Computed values

At the rVV10 level, a 2D sheet of CaSn2S5 (Pmmn, #59) (2 layers) shows a mean electron mass of 0.28 m_e.
At the DFT (PBEsol) level, Ag2ZnSiS2Se2 (P1, #1) shows a mean electron mass of 0.14 m_e.
At the HISS+SOC level, Na2PtS2 (Immm, #71) (remark: doubtful) shows a mean electron mass of 0.44 m_e.
According to DFT (PBEsol), SrCaNI (R-3m, #166) has a mean electron mass of 0.50 m_e.
According to r2SCAN+D3(BJ), AlGaTe5 (I-4, #82) has a mean electron mass of 0.44 m_e.
At the HISS level, sodium tetrathiotantalate (Na3TaS4) (I-42m, #121) shows a mean electron mass of 1.01 m_e.
According to WC, Mg2Sn2GeO8 (C2, #5) has a mean electron mass of 0.28 m_e.
At the DFT (PBEsol) level, Ag2CdSiS3Se (Cm, #8) shows a mean electron mass of 0.15 m_e.
According to DFT (PBEsol), KIn2F7 (Cmmm, #65) has a mean electron mass of 0.47 m_e.
According to rev-vdW-DF2, a sheet of Bi2Sb4SeTe8 (Cm) (1 layer) has a mean electron mass of 0.10 m_e.
At the vdW-DF-cx level, a 2D sheet of Pb5S2I6 (C2/m, #12) (1 layer) shows a mean electron mass of 0.40 m_e.
At the r2SCAN meta-GGA level, CaAg2SnS4 (I-42m, #121) shows a mean electron mass of 0.26 m_e.